DFT results

free-standing HfO2 slab (parent phase: polar orthorhombic Pca21, orientation: (111), cation layers: 5), top and bottom surfaces each with 2 adsorbed H2O per 45 Å² cell, polar direction c; r²SCAN on r²SCAN+rVV10 geometries (remark: not checked against measurements); relative energy of the parent bulk polymorph, referenced to bulk monoclinic P21/c: 61.7 meV per cation